Calculated properties

An N atom (in C8H24N4Ta; bonded to 2 C and Ta) of the adsorbed product of the step O-H* + Ta(NMe2)5 → O-Ta(NMe2)4* + HNMe2 on hydroxylated (111) surface of bixbyite-type In2O3 with a bridging OH coverage of 3.4 nm⁻² (adsorbate coverage of 0.56 per nm²) was studied in r²SCAN ΔSCF on r²SCAN+rVV10 geometries (remark: not checked against measurements; the product may have lower forms), where its core-level N 1s binding-energy shift (relative to N bonded to 2 C and Ta in gaseous Ta(NMe2)5, a mean over 5 such atoms) equals 0.17 eV, its initial-state part of the N 1s shift (relative to N bonded to 2 C and Ta in gaseous Ta(NMe2)5, a mean over 5 such atoms) equals 0.93 eV and its final-state (screening) part of the N 1s shift (relative to N bonded to 2 C and Ta in gaseous Ta(NMe2)5, a mean over 5 such atoms) equals -0.76 eV. cluster of 6 Fe atoms on Pt(111) (not reacted with the substrate) was studied in RPBE (remark: the same calculation in r2SCAN+rVV10 missed its lab check), where its energy of the heaped or upright form less the flat-lying form equals 0.64 eV. Within HSE06 on r²SCAN geometries, an O atom (bonded to 2 In and 2 Zn; 3.18 Å from the defect) at an O vacancy holding one H (charge +1; as H on metal; the missing O was bonded to 3 In and 1 Zn; nearest metals In at 2.0 Å, In at 2.1 Å, Zn at 2.5 Å, In at 2.6 Å and Zn at 3.2 Å) in amorphous In-Ga-Zn oxide (In:Ga:Zn = 2:1:3) (remark: such values missed their lab check; a learned potential made the glass) is found to have a quadrupole coupling C_Q of ¹⁷O of -3.51 MHz. Within transition-state theory on r²SCAN+rVV10 with PBEsol's prefactor, a P monomer on Rh(110) (remark: this method missed its lab check on barriers; the slab's magnetism may be an artefact) is found to have a rate per path of hopping in the second easiest direction (25 °C) of 1.2e-07 s⁻¹, a rate per path of hopping in the second easiest direction (100 °C) of 0.00095 s⁻¹, a rate per path of hopping in the second easiest direction (250 °C) of 25 s⁻¹ and a rate per path of hopping in the second easiest direction (400 °C) of 7000 s⁻¹. Mg at the Hf position neighboring Ta at the Hf position in o-hafnia (Pca21, #29) (charge 0, spin 1/2, about C1 symmetry, nucleus: Ta with 7 O at 1.86 to 2.22 Å, part of the defect, 3.49 Å from the atom with the most spin) was studied in r²SCAN on HSE06 geometries (remark: transition-metal guests' couplings missed their lab check; this charge is never the stable one; the electron may be partly the host's own; the isotropic part lacks core polarization; in a test radical the isotropic part was over 25% off the all-electron value), where its axial ¹⁸¹Ta hyperfine coupling b (A∥ = a + 2b) equals 0.10 MHz. N at the O position neighboring W at the Hf position in HfZrO4 (HZO) (Pc, #7) (polar orthorhombic phase, Hf and Zr in alternate (001) planes, charge 0, spin 1/2, on the O site with 2 Hf and 1 Zr at a mean 2.11 Å, about C1 symmetry, nucleus: O with 1 Hf at 2.02 Å and 2 Zr at 2.03 to 2.14 Å, 2.77 Å from the atom with the most spin) was studied in PBEsol on HSE06 geometries, where its isotropic ¹⁷O hyperfine coupling a equals -21.1 MHz, its axial ¹⁷O hyperfine coupling b (A∥ = a + 2b) equals -2.22 MHz and its net spin on the atom (in its Voronoi cell) equals 0.025 electrons. Within PBE0-D3(BJ)//ωB97X-D3(BJ), Cu(iPr-amd) + NH2 → Cu(CH3CH(CH2)NC(CH3)NCH(CH3)CH3) + NH3 in the gas phase (iPr-amd: N,N'-diisopropylacetamidinate) (remark: the same calculation in ωB97M-V missed its lab check on activation energies; the saddle lies below the separated products) is found to have an activation enthalpy at 298 K (from separated reactants, doublet path) of -83.9 kJ/mol. The reaction O-AsCl2* + H2O → O-AsCl(OH)* + HCl (co-reactant's ligand exchange; following O-H* + AsCl3 → O-AsCl2* + HCl; the grafted As is bonded to one O of the surface) on α-cristobalite SiO2(101) with 4.9 single silanols per nm² (1.63 nm² cell) was studied in r²SCAN+rVV10 (remark: so low a frequency is only rough), where its lower bound on the transition state's imaginary frequency equals 64 cm-1. Within HSE06 on r²SCAN+rVV10 geometries, Si-substituted Hf0.75Zr0.25O2 (monoclinic, P21/c) with a Si cation fraction of 6.25% (zero stress, one Hf23Zr7Si2O64 special quasirandom structure (SQS)) (remark: not checked against measurements) is found to have an energy relative to the polar Pca21 phase of -66.2 meV per formula unit. the Ni(CO)4* → Ni(CO)3* + CO* step on Si-terminated NiSi2(111) already holding 5.2 CH3* per nm² (surface cell area 1.15 nm²) was studied in rev-vdW-DF2, where its Ni-C distance in the transition state (breaking bond) equals 2.37 Å, its magnitude of the transition state's imaginary frequency (rigid slab) equals 105 cm-1, its net Bader charge on the adsorbate in the transition state equals -1.83 e and its zero-point correction to the forward barrier equals -0.05 eV. the reaction Ru(acac)* → Ru* + acac* on Al/Ru-terminated RuAl(110) (acac: acetylacetonate) was studied in rev-vdW-DF2 (remark: this method missed its lab check), where its activation barrier from the adsorbed reactant equals 0.48 eV. Within HSE06, N on Ge's site next to S on Ge's site in diamond-cubic Ge (Fd-3m) (in its lowest form at each charge) is found to have a change in formation energy at a hydrostatic volume change of -1.5% (charge +1, Fermi level at the valence band top) of -136 meV, a change in formation energy at a hydrostatic volume change of +1.5% (charge +1, Fermi level at the valence band top) of 127 meV, a change in formation energy at -2% biaxial strain in the (001) plane in the most favourable orientation (charge +1, Fermi level at the valence band top) of -168 meV, a change in formation energy at +2% biaxial strain in the (001) plane in the most favourable orientation (charge +1, Fermi level at the valence band top) of 370 meV, a change in formation energy at -1% strain under uniaxial stress along [110] in the most favourable orientation (charge +1, Fermi level at the valence band top) of -72 meV and a change in formation energy at +1% strain under uniaxial stress along [110] in the most favourable orientation (charge +1, Fermi level at the valence band top) of 16 meV. An As-vacancy complex in diamond (carbon) (overall spin moment 2 μB when the defect charge is +1, 1 μB when it is 0) was studied in HISS (remark: such values missed their lab check), where its relaxation energy (charge +1, from the geometry of charge 0) equals 0.12 eV, its Huang Rhys factor (charge +1, from the geometry of charge 0) equals 3.9, its effective phonon energy (charge +1, along the +1/0 configuration coordinate) equals 30 meV, its relaxation energy (charge 0, from the geometry of charge +1) equals 0.23 eV, its Huang Rhys factor (charge 0, from the geometry of charge +1) equals 5.7 and its effective phonon energy (charge 0, along the +1/0 configuration coordinate) equals 40 meV. An O atom (bonded to 3 In and 1 Zn; 3.87 Å from the defect) at two interstitial H from a split H2 (charge 0; as one H on metal and a hydroxyl; the metals nearest to either H are Zn at 1.6 Å, In at 2.7 Å, In at 2.8 Å, Zn at 2.8 Å and In at 3.1 Å) in amorphous indium gallium zinc oxide with an atomic ratio of In:Ga:Zn = 2:1:2 was studied in HSE06 on r²SCAN geometries (remark: such values missed their lab check; a learned potential made the glass), where its quadrupole coupling C_Q of ¹⁷O equals 2.24 MHz. gaseous Mo(CO)4(PF3) (name: tetracarbonyl(trifluorophosphine)molybdenum) was studied in binary-encounter-Bethe (BEB) theory on G0W0 levels//ωB97X-D3(BJ) (remark: not checked against measurements), where its total electron-impact ionization cross section at 10 eV equals 0.737 Å², its total electron-impact ionization cross section at 12 eV equals 1.66 Å², its total electron-impact ionization cross section at 15 eV equals 3.02 Å², its total electron-impact ionization cross section at 20 eV equals 6.91 Å², its total electron-impact ionization cross section at 30 eV equals 14.1 Å² and its total electron-impact ionization cross section at 50 eV equals 20.8 Å². Within optB88-vdW//rev-vdW-DF2, IrCp adsorbed on Ir(111) precovered with 3.9 N per nm² (surface cell area 1.03 nm²) (remark: the same calculation in rev-vdW-DF2 missed its lab check on clean surfaces) is found to have a formation energy (against Ir(s), CH4(g) and H2(g)) of 5.02 eV and a change in adsorption energy from the clean surface (positive if weaker) of 0.14 eV. In experiments on Hf (Im-3m), the work function is 3.53 eV (above the allotropic transition point). The (11-20) facet of Hf (hafnium) (P63/mmc, #194) (16.0 Å thick slab, relaxed (1×1) surface, cleaved between atomic layers 1.60 Å apart) was studied in r2SCAN (remark: r2SCAN probably overstates the clean faces' magnetism), where its work function equals 3.09 eV. Within r²SCAN+rVV10, the reaction O-H* + O-Si(OH)3* → (O)2Si(OH)2* + H2O (condensation; following O-H* + SiCl4 → O-SiCl3* + HCl and then O-SiCl3* + H2O → O-SiCl2(OH)* + HCl and then O-SiCl2(OH)* + H2O → O-SiCl(OH)2* + HCl and then O-SiCl(OH)2* + H2O → O-Si(OH)3* + HCl; the grafted Si is bonded to one O of the surface) on α-Al2O3(0001) hydroxylated to 15.3 bridging OH/nm² (1.37 nm² supercell) is found to have a highest occupied level of the slab (before the step, relative to vacuum) of -6.60 eV, a lowest unoccupied level of the slab (before the step, relative to vacuum) of -1.27 eV, a highest occupied level of the slab (after the step, with any gaseous product gone, relative to vacuum) of -5.60 eV and a lowest unoccupied level of the slab (after the step, with any gaseous product gone, relative to vacuum) of -0.68 eV. Within r²SCAN with semicore states, a Ga atom (bonded to 4 O at 1.82 to 1.88 Å) (the lower in coupling of 2 such) in amorphous Ga-Zn oxide (Ga:Zn = 1:1) (defect-free, quenched sample 3) (remark: such values missed their lab check; a learned potential made the glass; the sign means little, as η is near 1) is found to have a quadrupole coupling C_Q of ⁷¹Ga of -13.4 MHz. Al at the Si position neighboring a Si-on-C antisite defect in 4H-silicon carbide (on the quasi-cubic site of C and the quasi-cubic site of Si, net spin 1 μB at charge 0 and 0 μB at charge -1) was studied in HSE06 (remark: the pair isn't bound at some charges), where its mass-weighted displacement ΔQ between the charge states (0/-1) equals 1.02 amu^½ Å and its largest displacement of an atom between the charge states (0/-1) equals 0.14 Å. gaseous CF2CFCF2 (name: pentafluoroallyl radical) was studied in G0W0@ωB97X-D3(BJ)//ωB97X-D3(BJ) (remark: not checked against measurements), where its binding energy of occupied level 7 (counted from the highest, with levels of like energy grouped) equals 17.1 eV, its binding energy of occupied level 8 (counted from the highest, with levels of like energy grouped) equals 17.3 eV, its binding energy of occupied level 9 (counted from the highest, with levels of like energy grouped) equals 18.3 eV, its binding energy of occupied level 10 (counted from the highest, with levels of like energy grouped) equals 18.8 eV, its binding energy of occupied level 11 (counted from the highest, with levels of like energy grouped) equals 18.9 eV and its binding energy of occupied level 12 (counted from the highest, with levels of like energy grouped) equals 19.3 eV. a short-circuited W(110)/Hf0.5Zr0.5O2(001)/W(110) capacitor with a polar Pca2_1 film (8 cation planes thick, ordered alloy, bcc W strained to fit the film, single domain, polarization counted from cubic fluorite, with Ge in place of all the outermost cations at its top interface, polarized away from the top interface) was studied in r²SCAN+rVV10 (remark: not checked against measurements; an interface reacted), where its out-of-plane polarization in the film's middle as a share of the bulk's equals 87 %. a shorted Hf0.5Zr0.5O2-based FeCAP (Pca21 phase, (111) orientation) with Pt(111) electrodes (6 cation planes thick, ordered alloy, fcc Pt strained to fit the film, abrupt single-domain model, polarization counted from cubic fluorite, with Si in place of all the outermost cations at its top interface, at the top electrode) was studied in PBEsol with a finer k-mesh on r²SCAN+rVV10 geometries (remark: the same calculation in r2SCAN+rVV10 missed its lab check; an electrode reconstructed; rough, as the potential in the film isn't linear; includes any change in the interface's bonding), where its change in the electron barrier on polarization switching (pointing away from the electrode minus toward it) equals 1.62 eV. polar orthorhombic (Pca21) ZrO2 with Sn on 6.25% of the cation sites (clamped to the polar phase's (111) plane at 0% biaxial strain, in its own lowest orientation, one quasi-random Zr30Sn2O64 cell) was studied in LDA (remark: not checked against measurements), where its shortest edge of the pseudocubic cell equals 5.011 Å, its middle edge of the pseudocubic cell equals 5.029 Å and its longest edge of the pseudocubic cell equals 5.219 Å.